First-principles data

- HgB24P10As10Sb5 (C2): r²SCAN+D3(BJ) (remark: doubtful: the moment doesn't fit the electron count, so bands are partly filled on this k-mesh) maximum local spin moment 0.069 μB
- ilmenite-type MgGeO3, molybdenum dopant on a magnesium site, substitution level 1/8: r²SCAN (remark: doubtful: differences from other cells or methods may come from unequal k-meshes, smearings or other settings) maximum local spin moment 1.461 μB
- Be26AsTe27 (F-43m): OFR2 (remark: doubtful) maximum local spin moment 0.102 μB
- EuCrO4 (I41/amd), (110) surface, 5.2 Å film: r²SCAN maximum local spin moment 6.538 μB
- Mg2VBr6 (C2/m), freestanding sheet, thickness of 2 layers: HSE06+D3(BJ) maximum local spin moment 2.679 μB
- Rb2MgMnF6 (P4/mmm): r²SCAN+rVV10 (remark: not the ground state) maximum local spin moment 4.391 μB
- Cs2HfF4Cl2 (C2/m), neutral missing fluorine atom, 36-site supercell: r²SCAN+D3(BJ)-ATM (remark: doubtful: differences from other cells or methods may come from unequal k-meshes, smearings or other settings) maximum local spin moment 0.207 μB
- LiNbO3-type NiTiO3: r²SCAN (remark: not the ground state) maximum local spin moment 1.652 μB [experiment: NiTiO3 (trigonal, R-3): ordered moment = 2.2 μB (for Ni, 4.2 K)]
- K2Na2SSe (P4mm), arsenic dopant on a sulfur site, substitution level 1/4: LDA (remark: doubtful: differences from other cells or methods may come from unequal k-meshes, smearings or other settings) maximum local spin moment 0.307 μB
- Sb3O4Cl (P2/c), neutral Cl vacancy, 32-atom cell: SCAN (remark: doubtful: the result may have an error that comes from the set-up or the analysis) maximum local spin moment 0.122 μB
- CuC4N2H4Cl2 (C2/m): r²SCAN+D3(BJ)-ATM maximum local spin moment 0.608 μB
- Li3SbNi2O6 (C2/m), (010) surface plane, t_film = 8.9 Å: HISS maximum local spin moment 1.751 μB
- Fr2AgSbCl6 (Fm-3m), neutral hydrogen in an interstitial position, 30-site supercell: TM (remark: doubtful: differences from other cells or methods may come from unequal k-meshes, smearings or other settings) maximum local spin moment 0.366 μB
- Mn4GeS8 (R-3m): HSE06 maximum local spin moment 4.323 μB
- GdTiO3 (Pnma), (100) surface plane, t_film = 5.6 Å: PBEsol+U+SOC maximum local spin moment 6.887 μB, maximum on-site orbital magnetic moment (absolute value) 0.014 μB
- Fe2Pd4Ni5 (C2/m): HSE06 maximum local spin moment 3.602 μB
- Sr3CaIrO6 (R-3c): vdW-DF-cx maximum local spin moment 0.556 μB
- Y2MnAsO8 (I-4m2), (100) surface, 10.6 Å film: r²SCAN maximum local spin moment 1.530 μB
- RaMn2O3 (C2/m): r²SCAN maximum local spin moment 4.133 μB
- orthorhombic CuGeO3 (Pmma), freestanding sheet, thickness of 2 layers: rVV10 (remark: not the ground state) maximum local spin moment 0.638 μB
- Ba2NiF6, slab model of the (0001) surface, ~9 Å thick, indexed on the ordered crystal's axes, outermost Ba replaced by Sr: HSE06 maximum local spin moment 1.771 μB
- Ho2CF2, slab model of the (11-20) surface, thickness ≈ 7 Å, Y substituted for the outermost Ho: GGA-PBEsol maximum local spin moment 3.743 μB
- CaB2S4 (Cc), neutral missing boron atom (3-fold site), 42-site supercell: HSE06 (remark: doubtful: the result may have an error that comes from the set-up or the analysis) maximum local spin moment 0.289 μB
- LiCrSe2 (P-3m1), (10-10) surface, 9.5 Å film: LDA+U maximum local spin moment 3.368 μB
- Hf3V2S10 (C2/m), sheet, 2 layers: HSE06+D3(BJ) maximum local spin moment 1.108 μB
- NiTi2O5 (Cmcm): r²SCAN+rVV10 maximum local spin moment 1.663 μB
- VPt3S4Se4 (Pm), freestanding sheet, 1-layer slab: HSE06+D3 maximum local spin moment 1.267 μB
- CdMn2Br6 (P-31m): BEEF-vdW maximum local spin moment 4.454 μB
- biphosphammite (H6PNO4), silicon dopant on a phosphorus site, substitution level 1/4: rSCAN (remark: doubtful: the cell's symmetry or starting geometry may have kept it from a lower structure) maximum local spin moment 0.208 μB
- Cs2TlMnCl6 (Fm-3m), (110) surface plane, t_film = 7.5 Å: r²SCAN+rVV10 maximum local spin moment 3.742 μB
- RbGdSe2 (R-3m): GGA-PBEsol maximum local spin moment 6.939 μB
- InMnVF6 (P312): TASK maximum local spin moment 4.689 μB